Q: What does r2SCAN+SOC give for Al3Ni2La (P6/mmm)?
A: The N(E) within ~0.4 eV of EF is 0.623 states/eV per atom.

Q: What does r2SCAN+SOC give for the point defect Pb(Sn) in SnTi2N (P6_3/mmc) (1 in 8)?
A: The N(E) within ~0.4 eV of EF is 0.622 states/eV per atom.

Q: What does DFT-HSE06 give for a neutral Al-on-Mo antisite in MoAl2 (Cmcm) (36-atom cell)?
A: The N(E) within ~0.4 eV of EF is 0.121 states/eV per atom.

Task: estimate the DFT-r2SCAN result for the point defect O(F) in ZrFeF6 (Fm-3m) (4.17% O).
Answer: N(E) within ~0.4 eV of EF 0.171 states/eV per atom, electron spin polarization in an energy window around EF -100 %, total spin moment per cell 17 μB and largest on-site spin moment 3.812 μB

Q: What does DFT-PBEsol give for In substituting for Al (site 2 of 2) in LaIrAl2 (R3m) (1 in 16)?
A: The N(E) within ~0.4 eV of EF is 0.668 states/eV per atom.

Q: What does MVS give for the point defect In(V) in VHfS4 (P-3m1) (1 in 6)?
A: The N(E) within ~0.4 eV of EF is 0.341 states/eV per atom, the electron spin polarization in an energy window around EF is 87.50 %, the total spin moment per cell is 4.01 μB and the largest on-site spin moment is 1.309 μB.

Q: What does HSE06+D3(BJ) give for In3Te4 (R-3m)?
A: The N(E) within ~0.4 eV of EF is 0.195 states/eV per atom.

Q: What does HISS give for AgZr2S4 (Fd-3m)?
A: The N(E) within ~0.4 eV of EF is 0.344 states/eV per atom.

Task: estimate the DFT-PBEsol result for Ni2Co2TaZr (Imm2) (remark: doubtful: the average over energy may be far from the value at the Fermi level itself, and can even change the other way).
Answer: N(E) within ~0.4 eV of EF 1.197 states/eV per atom

Q: What does DFT-r2SCAN give for Nb4BaO6 (P4/mmm)?
A: The N(E) within ~0.4 eV of EF is 0.231 states/eV per atom.

Q: What does GAM give for the neutral point defect Va(N) (next to 5 Mo and 1 Ti) in Mo3Ti5N4 (Pmm2) (24-atom cell)?
A: The N(E) within ~0.4 eV of EF is 0.673 states/eV per atom.

Task: estimate the DFT-r2SCAN result for SnRh2Cr (P4/mmm).
Answer: N(E) within ~0.4 eV of EF 0.570 states/eV per atom, electron spin polarization in an energy window around EF 57.21 % and largest on-site spin moment 3.516 μB